First-principles data

With DFT (r2SCAN), we obtain for a platinum substitutional on aluminum in w-aluminum nitride (q = +1, spin state 2S = 2) a Pt displacement from the ideal lattice site of 0.15 Å.
With r2SCAN+rVV10, we obtain for the reaction Zr(CO)* + CO(g) → Zr(CO)2* at the added Zr atom (originally bonded to 6 F) on β-ZrF4(100) + 1 ZrF4 unit (cell area 1.54 nm²) (remark: not checked against measurements) a ligand uptake energy (negative = exothermic) of -0.44 eV.